r2SCAN meta-GGA run on Mg2 Pd1 Sn2 [C2/m] finished: reflectance (450 nm) = 60 %, reflectance (550 nm) = 58 %, reflectance (633 nm) = 57 %, reflectance (650 nm) = 56 %
r2SCAN meta-GGA run on CaAu2Zn5 [Immm] finished: volume = 18.1 Å³ per atom
r2SCAN+U run on Ba2 Cs1 O5 Pu1 [Immm] finished: field gradient Vzz (Cs) = 16.4 ×10²¹ V/m², field gradient's asymmetry (Cs) = 0.29, quadrupole coupling size (Cs) = 1.36 MHz, highest NQR line (Cs) = 0.288 MHz, field gradient Vzz (Ba) = 9.17 ×10²¹ V/m², field gradient's asymmetry (Ba) = 0.41
r2SCAN meta-GGA run on EuOsO4 [P-1] finished: states at the Fermi level per eV per atom of its element (Eu 5d) = 0.038, states at the Fermi level per eV per atom of its element (Eu 4f) = 1.60, states at the Fermi level per eV per atom of its element (Os 5d) = 0.48, states at the Fermi level per eV per atom of its element (O 2p) = 0.15
r2SCAN meta-GGA run on P2 Pd8 Si1 [C2/m] finished: electrons per atom (filled shells, Pd 4d) = 9.2, band centre from the Fermi level (filled shells, Pd 4d) = -3.35 eV, electrons per atom (filled shells, Si 3p) = 2.8, band centre from the Fermi level (filled shells, Si 3p) = -4.31 eV, electrons per atom (filled shells, P 3p) = 3.4, band centre from the Fermi level (filled shells, P 3p) = -5.42 eV
HSE06 hybrid DFT run on Ca3 Ga2 Si3 [Cmcm] finished: calculated band gap = 0.00 eV
r2SCAN+rVV10 run on C14H40Si6 [P-1] finished: electrons per atom (filled shells, Si 3p) = 2.0, electrons per atom (filled shells, C 2p) = 3.7, band centre from the valence band top (filled shells, C 2p) = -3.29 eV, electrons per atom (filled shells, H 1s) = 0.8, band centre from the valence band top (filled shells, H 1s) = -4.53 eV
HSE06 hybrid DFT run on Rb4AuCl3 [Cmmm] finished: calculated least direct gap = 3.98 eV, calculated band gap with spin-orbit coupling = 3.91 eV, calculated least direct gap with spin-orbit coupling = 3.91 eV